Calculated properties

Task: estimate the GGA-PBEsol result for a neutral N vacancy (next to 2 Hf and 4 Zr) in Hf3ZrN4 (space group P4/mmm) (32-atom cell).
Answer: density of states within about 0.4 eV of the Fermi level 0.302 states/eV per atom